Calculated properties

Within r²SCAN+rVV10, the band of the antisymmetric Hf-O stretch of O bonded to three Hf (mixed with the skeletal bend at Hf bonded to Cl and six O; one mode per cell) at the reacting site before the step O-HfCl3* + H2O → O-HfCl2(OH)* + HCl (earlier: HfCl4 binds at O-H and loses Cl as HCl) on hydroxylated (-111) face of monoclinic-phase HfO2 with singly coordinated OH at 2.3 nm⁻² and bridging OH at 2.3 nm⁻² (1.3 nm² per periodic cell) (remark: such values missed their lab check in r2SCAN+rVV10) is found to have an ω_harm of 668 cm-1 and a harmonic frequency with H replaced by D of 678 cm-1.

wurtzite ZnO with 66.7% Mg on the cation sublattice (0% biaxially strained (0001) film, disorder represented by a single Mg32Zn16O48 SQS, concerted polarization flip through the flat-layered hexagonal structure) was studied in LDA (remark: the same calculation in r2SCAN+rVV10 missed its lab check; real films switch at far lower fields), where its forward-switching intrinsic Ec, from the steepest gradient of the energy–polarization path equals 19.3 MV/cm and its intrinsic switching field from the maximum slope of the energy path, backward equals 19.5 MV/cm.

the gas-phase EI fragmentation NbO2Br + e⁻ → [NbOBr]⁺ + O + 2e⁻ was studied in r²SCAN-D4//ωB97X-D3(BJ) (remark: not checked against measurements), where its thermodynamic threshold energy at 0 K equals 14.62 eV.

Within r²SCAN, O_i defect in amorphous In-Ga-Zn oxide, cation ratio In:Ga:Zn = 2:3:1 (at the position where it settles into a peroxide moiety at charge 0, one O bridging In atoms at 2.11 and 2.17 Å, the other bridging In atoms at 2.12 and 2.12 Å) (remark: a learned potential made the glass; not checked against measurements, and a related check on crystals missed; one site in one model) is found to have a (0/2-) defect level above the top of the valence band of 0.26 eV.

Within PBEsol, polar orthorhombic (Pca21) HfO2 with Ni on 6.25% of the cation sites and compensating vacancies on 3.12% of the O sites (stress-free, one quasi-random Hf30Ni2O62 cell) (remark: not checked against measurements) is found to have a one third of the trace of the optical dielectric tensor of 5.18.

the reaction Al(N(CH3)2)2(iPr-amd)* → Al(N(CH3)2)2* + iPr-amd* on Al/Co-terminated CoAl(110) (iPr-amd: N,N'-diisopropylacetamidinate) was studied in RPBE//rev-vdW-DF2, where its ETS − E(gas-phase reactant) equals 1.35 eV.

Within r²SCAN, a Zn atom (bonded to 4 O; 3.27 Å from the defect) at interstitial H (charge -1; as H on metal; nearest metals Zn at 1.6 Å, Zn at 1.7 Å, Ga at 2.8 Å, Zn at 3.3 Å and Ga at 3.3 Å) in amorphous phase of In-Ga-Zn-O with 2:1:2 cation stoichiometry (remark: not checked against measurements; a learned potential made the glass; usually not the lowest form at this charge; without the cell's charged background, about 0.2 eV higher per unit of positive charge; with the core hole its sign may differ) is found to have a Zn 1s binding energy shift without final-state effects, relative to the Zn average in the defect-free film of -0.31 eV and an initial-state contribution to the Zn 1s binding energy shift, referenced to the same atom with no defect present of -0.09 eV.

Within HSE06 on r²SCAN geometries, an O atom (neighbours Zn at 1.95 Å (which has 4 O), Zn at 1.97 Å (3 O), Zn at 2.00 Å (4 O), In at 2.30 Å (5 O); 1.88 Å from the defect) at an O vacancy (charge +2; the missing O was bonded to 1 In and 3 Zn; nearest metals In at 2.0 Å, Zn at 2.4 Å, Zn at 2.4 Å, Zn at 2.5 Å and Zn at 3.1 Å) in amorphous phase of In-Ga-Zn-O with 1:1:4 cation stoichiometry (remark: such values missed their lab check; a learned potential made the glass) is found to have an oxygen-17 quadrupolar coupling C_Q of -1.89 MHz and an asymmetry ηQ of the quadrupole coupling tensor of 0.38.

Within HISS, a Si dangling bond (backed by two Si and one Ge, a model of the Pb1 centre) near the interface of SiO2/Si0.75Ge0.25(001) interface with the Si0.75Ge0.25 strained to Si (1.0 Å into the Si0.75Ge0.25 from interface 1, total charge +1, reaction: Si-H → bare Si + H in a nearby bond) (remark: one path at one site in one model; the same calculation in HSE06 missed its lab check) is found to have an energy of the transition state relative to the neutral passivated site alone and a hole at the valence edge of Si0.75Ge0.25 of 2.54 eV and an energy of the final state relative to the neutral passivated site alone and a hole at the valence edge of Si0.75Ge0.25 of 1.83 eV.

Within HSE06 on r²SCAN geometries, an In atom (bonded to 5 O; 2.23 Å from the defect) at an O vacancy (charge 0; the missing O was bonded to 2 In and 1 Ga; nearest metals Ga at 1.6 Å, In at 1.7 Å, In at 2.2 Å, Zn at 2.7 Å and Ga at 2.7 Å) in amorphous In-Ga-Zn oxide (In:Ga:Zn = 1:3:2) (remark: such values missed their lab check, which had only other elements; a learned potential made the glass; the sign means little, as η is near 1) is found to have a C_Q(¹¹⁵In) of 214 MHz.

regular Hf-O bond near the a-HfO2/a-InGaZnO4 interface (1.5 Å into the amorphous HfO2 from interface 2, total charge 0, reaction: Hf-O + H2 → Hf-H + H-O) was studied in r²SCAN+rVV10 (remark: one path at one site in one model; not checked against measurements), where its energy difference between final and initial states, E_f − Ei equals 0.40 eV.

gaseous ZnEt(NiPr2) (name: (diisopropylamido)(ethyl)zinc) was studied in binary-encounter-Bethe (BEB) theory on Hartree-Fock orbitals with an ωB97M-V threshold (remark: not checked against measurements), where its total ionisation cross section σ_ion for 50 eV electrons equals 24.6 Å², its total ionisation cross section σ_ion for 70 eV electrons equals 26.3 Å², its total ionisation cross section σ_ion for 100 eV electrons equals 25.8 Å², its total ionisation cross section σ_ion for 200 eV electrons equals 20.9 Å², its total ionisation cross section σ_ion for 500 eV electrons equals 12.6 Å² and its total ionisation cross section σ_ion for 1000 eV electrons equals 7.76 Å².

CCC* dissociation into C2* and C* on the Si-terminated CoSi2(111) surface was studied in harmonic transition-state theory on optB88-vdW//rev-vdW-DF2 (remark: the same calculation in rev-vdW-DF2 missed its lab check on barriers; the surface itself rearranges), where its log10(kf/s⁻¹) at 200 °C equals 4.6, its log10(kf/s⁻¹) at 300 °C equals 6.1, its log10(kf/s⁻¹) at 400 °C equals 7.2 and its log10 of the backward rate constant in site⁻¹ s⁻¹ at 300 °C and unit coverages equals 9.4.

Copper on a lattice site in germanium (dopant-favourable growth limit, (Δμ_Cu, Δμ_Ge) = (0, 0) eV with respect to the elements) was studied in r²SCAN with HSE06 band edges + a hydrogenic model with r²SCAN's band mass (remark: an unsure finite-size correction; not checked against measurements), where its formation energy in the 0 charge state with the Fermi level at the valence band maximum equals 1.95 eV.

An F atom (bonded to 3 Mo of the surface) of reacted HF (split into F (on Mo) and H (on Mo)) on Mo(110) surface with a 1/2 ML (2×1) oxygen overlayer in threefold sites (at a coverage of 0.89/nm²) was studied in r²SCAN+rVV10 (remark: other products may be lower), where its smallest r(F–Mo) to a substrate atom equals 2.12 Å, its F-Mo bond length to surface (max) equals 2.29 Å and its vertical offset Δz from the highest non-H atom of the pre-adsorption surface equals 0.3 Å.

Within ωB97M-V//r²SCAN+rVV10, the reaction [C2H3O2]* + Ru(dmbd)(CO)3 → [C2H3O2]Ru(dmbd)(CO)2* + CO (Ru(dmbd)(CO)3 = tricarbonyl(2,3-dimethylbutadiene)ruthenium) at a full inhibitor layer of acetic acid (bound by AcOH + OH* → C2H3O2* + H2O; 3.4 per nm²) on amorphous SiO2 with 4.1 OH per nm² (1.45 nm² cell) (remark: not checked against measurements; one patch of a glass that a learned potential made; the slab has a lower form) is found to have a ΔE_rxn (separated reactants → adsorbed products) of 0.29 eV and an energy of the separated products relative to the separated reactants of 0.48 eV.

Within harmonic transition-state theory on optB88-vdW//rev-vdW-DF2, the decomposition SiHI* → SiH* + I* over Ni-terminated δ-Ni2Si(100), indexed with b < a < c (remark: the same calculation in rev-vdW-DF2 missed its lab check on barriers) is found to have a log10(kf/s⁻¹) at 200 °C of 8.8, a log10(kf/s⁻¹) at 300 °C of 9.4, a log10(kf/s⁻¹) at 400 °C of 9.9 and a log10 of the backward rate constant in site⁻¹ s⁻¹ at 300 °C and unit coverages of 6.3.

Within PBEsol on r²SCAN geometries, interstitial Ag in amorphous As2Se3 (εF = Eg/2, referenced to the VBM) (remark: the same calculation in r2SCAN missed its lab check; a learned potential made the glass; no lower charge was tried; the guest binds to a flaw of the glass in some cells) is found to have a charge state with the lowest formation energy of -1 e.

Within optB88-vdW//rev-vdW-DF2, the loss of one H atom from adsorbed CNH to the Si/Ti-terminated Ti5Si3(0001) surface, leaving CN* and H* (remark: not checked against measurements; the program warned about an electronic state) is found to have a reaction energy relative to isolated adsorbed species, without coadsorbate interactions of -1.24 eV.

Within LAK on r²SCAN geometries, an In atom (bonded to 6 O; to 7 O without the defect; 2.49 Å from the defect) at interstitial H (charge +1; as a hydroxyl; nearest metals Ga at 2.4 Å, In at 2.5 Å, Ga at 2.5 Å, In at 2.5 Å and In at 2.6 Å) in amorphous indium gallium oxide with an atomic In:Ga ratio of 3:1 (remark: such values missed their lab check, which had only other elements; a learned potential made the glass; the structure isn't a minimum in HSE06) is found to have a C_Q(¹¹⁵In) of -234 MHz.

the second transition state in the aqueous cleavage of the Si-O bond of Si(OH)3-OSn(OH)3 (a cluster model of a silicate of Sn) by H3PO4 (3 further explicit waters, etchant at 1 mol/L, associative path; at this point: H transfer) was studied in B3LYP-D4/C-PCM, where its Si–O(leaving group) distance equals 1.654 Å and its magnitude of the imaginary frequency ν‡ equals 694 cm-1.

the gas-phase dissociative electron attachment e⁻ + AlH3(OMe2) → AlH2(OMe2)⁻ (as loosely held pieces) + H was studied in B2GP-PLYP-D3(BJ)//ωB97X-D3(BJ) (remark: not checked against measurements), where its thermodynamic threshold energy at 0 K equals 3.36 eV.

Within PBEsol, an adsorbed silver cluster of 4 atoms on single-layer MoS2 (unreacted adsorbed state) (remark: the same calculation in r2SCAN+rVV10 missed its lab check) is found to have an energy of the heaped or upright form less the flat-lying form of -0.19 eV.

gaseous Cu(OMe)2 (name: dimethoxocopper) was studied in B2GP-PLYP-D3(BJ)//ωB97X-D3(BJ) (remark: not checked against measurements; the double hybrid and the other functionals disagree), where its EA_vert equals 3.06 eV and its adiabatic electron affinity Eea equals 3.33 eV.